{"formula": "Sc2ZrAlC", "sg": "P4/mmm", "xc": "DFT-PBEsol", "mean atomic volume [Å³ per atom]": 18}